Computed values

| Crystal | Symmetry | System | Method | Remark | Result |
|---|---|---|---|---|---|
| alpha-Al2O3 | R-3c | Sn on Al's site, charge -1, atom: Al with 6 O at 1.90 to 1.93 Å, 3.0 Å from the defect | HSE06 ΔSCF on r2SCAN geometries | such values missed their lab check, which had only other elements | binding-energy shift of the Al 2p photoemission peak from its position in the defect-free material -0.57 eV |
| amorphous Al2O3 between TiN(001) electrodes with 5.2 more O per nm² | - | Al atom (bonded to 5 O at 1.76 to 2.00 Å; 2.2 Å from the defect's centre; 4.0 Å into the amorphous Al2O3 from the electrode's outer plane) at an O vacancy (3.9 Å into the amorphous Al2O3 from the electrode's outer plane) in a stack | LAK ΔSCF on r2SCAN geometries | atoms' shifts narrowly missed their lab check; one small model of the interface; the stack has a lower, rebuilt form; the shift's zero is unsure by a few tenths of an eV; the frozen core made Al's shifts 12% off in test molecules | ΔBE(Al 2p) vs. the defect-free a-Al₂O₃ average at 3–5.5 Å from the metal 0.10 eV |
| wurtzite GaN | P6₃mc, hexagonal | Al_{Ga}-Fᵢ associate, charge -1, atom: Al with 1 F at 1.81 Å and 4 N at 1.95 to 1.97 Å, part of the defect | HSE06 ΔSCF on r2SCAN geometries | such values missed their lab check, which had only other elements | Al 2p core-level binding energy shift relative to substitutional Al on the Ga site in charge state 0 -0.27 eV |
| InGaZnO₄ | P2/m, monoclinic | Al_{Ga}-V_{O} associate, Ga and Zn ordered in rows, charge 0, on the O site with 2 Ga at 1.88 to 2.15 Å and 2 Zn at 1.97 Å, atom: Al with 4 O at 1.76 to 1.78 Å, part of the defect | HSE06 ΔSCF on r2SCAN geometries | such values missed their lab check, which had only other elements | Al 2p core-level binding energy shift relative to substitutional Al on the Ga site in charge state 0 -0.18 eV |
| 2H-AlN | - | point defect C_{N}, charge -1, atom: Al with 1 C at 1.89 Å and 3 N at 1.91 to 1.92 Å, 1.9 Å from the defect | PBEsol ΔSCF on r2SCAN geometries | such values missed their lab check, which had only other elements | binding-energy shift of the Al 2p photoemission peak from its position in the defect-free material -1.23 eV |
| diamond cubic Si | Fd-3m | interstitial Al, charge +1, atom: Al with 10 Si at 2.48 to 2.77 Å, part of the defect | HSE06 ΔSCF on r2SCAN geometries | such values missed their lab check, which had only other elements; one k-point can split like atoms by about 0.3 eV | Al 2p core-level binding energy shift relative to substitutional Al on the Si site in charge state -1 2.10 eV |
| amorphous ZrO2 on amorphous Al2O3 | - | Al atom (bonded to 5 O at 1.79 to 2.04 Å; 1.7 Å from the defect's centre; 2.0 Å into the amorphous Al2O3 from the interface) at an O vacancy (charge +2; 0.3 Å into the amorphous Al2O3 from the interface) in a stack | r2SCAN ΔSCF on HSE06 geometries | atoms' shifts narrowly missed their lab check; one small model of the interface; includes a wider rearrangement of the stack; atoms move off their sites; the defect has rebonded away from its first site; the frozen core made Al's shifts 12% off in test molecules; not converged with the cell's size | ΔE_B(Al 2p) referenced to the average line position inside the a-Al₂O₃ layer without the defect 0.46 eV |
| Ti₃AlC(001)/a-HfO₂/Ti₃AlC(001) MIM structure | - | Al atom (bonded to 7 Ti at 2.64 to 2.84 Å, 1 Al at 2.83 Å and 1 Hf at 3.12 Å; bonded to the added Al; in the electrode's outer plane) at Al on Ti's site (in the electrode's outer plane) in a stack | r2SCAN ΔSCF | atoms' shifts narrowly missed their lab check; one small model of the interface; the stack's own moments are left out; the frozen core made Al's shifts 12% off in test molecules | E_B(Al 2p, with defect) − E_B(Al 2p, same atom without defect) 0.10 eV |
| a-Al₂O₃ on a-InGa₃Zn₂O₈ | - | Al atom (bonded to 4 O at 1.81 to 2.23 Å; 1.6 Å from the defect's centre; 3.7 Å into the amorphous Al2O3 from the interface) at an O vacancy (charge 0; 5.2 Å into the amorphous Al2O3 from the interface) in a stack | HSE06 ΔSCF | atoms' shifts narrowly missed their lab check; one small model of the interface; the frozen core made Al's shifts 12% off in test molecules | E_B(Al 2p, with defect) − E_B(Al 2p, same atom without defect) -1.11 eV |
| layer of (100)-oriented o-HfO₂ with an amorphous Al₂O₃ underlayer | - | Al atom (bonded to 5 O at 1.80 to 1.90 Å; 4.0 Å into the amorphous Al2O3 from the interface) in a stack | HSE06 ΔSCF | atoms' shifts narrowly missed their lab check; one small model of the interface; the frozen core made Al's shifts 12% off in test molecules | Al 2p core-level shift with respect to the mean binding energy in the a-Al₂O₃ interior -0.29 eV |
| a-Al₂O₃ on a-In₃GaZn₂O₈ | - | Al atom (bonded to 5 O at 1.82 to 2.06 Å; 2.3 Å from the defect's centre; 5.5 Å into the amorphous Al2O3 from the interface) at an O vacancy (charge +2; 4.2 Å into the amorphous Al2O3 from the interface) in a stack | PBEsol ΔSCF on HSE06 geometries | atoms' shifts narrowly missed their lab check; one small model of the interface; includes a wider rearrangement of the stack; the frozen core made Al's shifts 12% off in test molecules | E_B(Al 2p, with defect) − E_B(Al 2p, same atom without defect) 0.70 eV; initial-state term of ΔE_B(Al 2p) relative to the same atom in the defect-free model 0.60 eV; final-state relaxation contribution to the Al 2p BE shift vs. the same atom with no defect 0.10 eV |
| β-Ga₂O₃ | - | Al_{Ga}-Si_{Ga} associate, charge +1, on the Ga site with 6 O at 1.94 to 2.07 Å and the Ga site with 4 O at 1.84 to 1.87 Å, atom: Al with 6 O at 1.87 to 2.00 Å, part of the defect | PBEsol ΔSCF on r2SCAN geometries | such values missed their lab check, which had only other elements | Al 2p core-level binding energy shift relative to substitutional Al on the Ga site in charge state 0 0.38 eV |
| amorphous Al2O3 between Mo(110) electrodes with 6.2 more O per nm² | - | Al atom (bonded to 4 O at 1.77 to 1.82 Å; 2.1 Å from the defect's centre; 2.5 Å into the amorphous Al2O3 from the electrode's outer plane) at an O vacancy (3.9 Å into the amorphous Al2O3 from the electrode's outer plane) in a stack | r2SCAN ΔSCF | atoms' shifts narrowly missed their lab check; one small model of the interface; the stack has a lower, rebuilt form; includes a wider rearrangement of the stack; the frozen core made Al's shifts 12% off in test molecules | E_B(Al 2p, with defect) − E_B(Al 2p, same atom without defect) 0.29 eV |
| pseudomorphic Al₀.₂₅Ga₀.₇₅N/GaN(0001) | - | Al atom (bonded to 1 H at 1.76 Å and 4 N at 1.93 to 2.00 Å; bonded to the added H; 0.9 Å into the Al0.25Ga0.75N from the interface at the N face (000-1) of GaN) at interstitial H (charge -1; 0.3 Å into the Al0.25Ga0.75N from the interface at the N face (000-1) of GaN) in a stack | r2SCAN ΔSCF on HSE06 geometries | atoms' shifts narrowly missed their lab check; one small model of the interface; the alloy is an ordered stand-in; the frozen core made Al's shifts 12% off in test molecules | Al 2p core-level shift relative to the mean binding energy inside defect-free Al₀.₂₅Ga₀.₇₅N -0.63 eV |
| a-Al₂O₃ on a-InGaZn₄O₇ | - | Al atom (bonded to 5 O at 1.82 to 1.97 Å; 2.6 Å from the defect's centre; 1.9 Å into the amorphous Al2O3 from the interface) at interstitial H (charge +1; 1.1 Å into the amorphous Al2O3 from the interface) in a stack | PBEsol ΔSCF on HSE06 geometries | atoms' shifts narrowly missed their lab check; one small model of the interface; the frozen core made Al's shifts 12% off in test molecules | E_B(Al 2p, with defect) − E_B(Al 2p, same atom without defect) 0.80 eV; initial-state term of ΔE_B(Al 2p) relative to the same atom in the defect-free model 0.79 eV; final-state relaxation contribution to the Al 2p BE shift vs. the same atom with no defect 0.01 eV |
| Al₀.₂₅Ga₀.₇₅N(0001)–Al₂O₃ interface structure | - | Al atom (bonded to 2 O at 1.79 to 1.94 Å and 2 N at 1.87 to 1.89 Å; 2.0 Å from the defect's centre; 0.8 Å into the Al0.25Ga0.75N from the interface at the Ga face (0001) of Al0.25Ga0.75N) at an N vacancy (charge +3; 1.5 Å into the Al0.25Ga0.75N from the interface at the Ga face (0001) of Al0.25Ga0.75N) in a stack | PBEsol ΔSCF on HSE06 geometries | atoms' shifts narrowly missed their lab check; one small model of the interface; the glass has partly ordered; includes a wider rearrangement of the stack; atoms move off their sites; the frozen core made Al's shifts 12% off in test molecules; not converged with the cell's size | Al 2p core-level shift relative to the mean binding energy inside defect-free Al₀.₂₅Ga₀.₇₅N 1.65 eV; Al 2p ΔBE (initial-state part, ref. mean BE inside Al₀.₂₅Ga₀.₇₅N without the defect) 1.40 eV |
| a-Al₂O₃ on a-InGaZnO₄ | - | Al atom (bonded to 3 O at 1.72 to 1.77 Å and 1 N at 1.87 Å; bonded to the added N; 0.5 Å into the amorphous Al2O3 from the interface) at an O vacancy with added N (charge +1; 0.1 Å into the amorphous InGaZnO4 from the interface) in a stack | HSE06 ΔSCF | atoms' shifts narrowly missed their lab check; one small model of the interface; includes a wider rearrangement of the stack; the frozen core made Al's shifts 12% off in test molecules | ΔE_B(Al 2p) referenced to the average line position inside the a-Al₂O₃ layer without the defect 0.42 eV |
| Si3N4 on the polar faces of Al0.25Ga0.75N | - | Al atom (bonded to 3 N at 1.92 to 1.93 Å; 0.0 Å from the defect's centre; 0.7 Å into the Al0.25Ga0.75N from the interface at the metal face (0001) of Al0.25Ga0.75N) at an Al dangling bond (backed by three N) (charge 0; spin moment 1 μB; 0.7 Å into the Al0.25Ga0.75N from the interface at the metal face (0001) of Al0.25Ga0.75N) in a stack | PBEsol ΔSCF on HSE06 geometries | atoms' shifts narrowly missed their lab check; one small model of the interface; the mean of any spin-split line; the frozen core made Al's shifts 12% off in test molecules | Al 2p core-level shift relative to the mean binding energy inside defect-free Al₀.₂₅Ga₀.₇₅N -0.05 eV |
| rhombohedral perovskite LaAlO₃ | - | point defect Hᵢ, charge +1, atom: Al with 6 O at 1.81 to 2.07 Å, 2.0 Å from the defect | PBEsol ΔSCF on r2SCAN geometries | such values missed their lab check, which had only other elements | binding-energy shift of the Al 2p photoemission peak from its position in the defect-free material 0.33 eV |
| GaN(0001)–Al₂O₃ interface structure | - | Al atom (bonded to 4 O at 1.69 to 1.84 Å; 2.3 Å from the defect's centre; 1.8 Å into the amorphous Al2O3 from the interface at the Ga face (0001) of GaN) at an O vacancy (charge +2; 0.8 Å into the amorphous Al2O3 from the interface at the Ga face (0001) of GaN) in a stack | PBEsol ΔSCF on HSE06 geometries | atoms' shifts narrowly missed their lab check; one small model of the interface; the glass has partly ordered; includes a wider rearrangement of the stack; the frozen core made Al's shifts 12% off in test molecules | ΔE_B(Al 2p) referenced to the average line position inside the a-Al₂O₃ layer without the defect 0.26 eV; aluminum 2p chemical shift excluding final-state screening, referred to the average photoemission line inside the amorphous Al₂O₃ film without the defect 0.37 eV; final-state shift ΔE_FS(Al 2p) vs. the mean line inside a-Al₂O₃ without the defect -0.11 eV |
| a-Al₂O₃ on a-Si₃N₄ | - | Al atom (bonded to 3 O at 1.74 to 1.80 Å and 1 N at 1.88 Å; 1.4 Å into the amorphous Al2O3 from the interface) in a stack | PBEsol ΔSCF on HSE06 geometries | atoms' shifts narrowly missed their lab check; one small model of the interface; the frozen core made Al's shifts 12% off in test molecules | Al 2p core-level shift with respect to the mean binding energy in the a-Al₂O₃ interior 0.12 eV; initial-state Al 2p core-level shift with respect to the average line position inside the a-Al₂O₃ 0.32 eV; final-state part of the Al 2p CLS (vs. a-Al₂O₃ interior mean) -0.20 eV |
| a-Al₂O₃ on a-SiO₂ | - | Al atom (bonded to 1 H at 1.66 Å and 5 O at 1.84 to 2.23 Å; bonded to the added H; 2.0 Å into the amorphous Al2O3 from the interface) at interstitial H (charge -1; 1.5 Å into the amorphous Al2O3 from the interface) in a stack | r2SCAN ΔSCF on HSE06 geometries | atoms' shifts narrowly missed their lab check; one small model of the interface; the frozen core made Al's shifts 12% off in test molecules | ΔE_B(Al 2p) referenced to the average line position inside the a-Al₂O₃ layer without the defect -0.57 eV |
| layer of (100)-oriented o-Hf₀.₅Zr₀.₅O₂ with an amorphous Al₂O₃ underlayer | - | Al atom (bonded to 1 H at 1.69 Å and 4 O at 1.84 to 1.92 Å; bonded to the added H; 3.6 Å into the amorphous Al2O3 from the interface) at interstitial H (charge -1; 2.3 Å into the amorphous Al2O3 from the interface) in a stack | PBEsol ΔSCF on HSE06 geometries | atoms' shifts narrowly missed their lab check; one small model of the interface; the alloy is an ordered stand-in; includes a wider rearrangement of the stack; atoms move off their sites; the frozen core made Al's shifts 12% off in test molecules | E_B(Al 2p, with defect) − E_B(Al 2p, same atom without defect) -0.49 eV; initial-state term of ΔE_B(Al 2p) relative to the same atom in the defect-free model -0.29 eV; final-state relaxation contribution to the Al 2p BE shift vs. the same atom with no defect -0.20 eV |